DFT results

[r2SCAN] FeGeSe2 in Pmn2_1: E_form = -0.27 eV/atom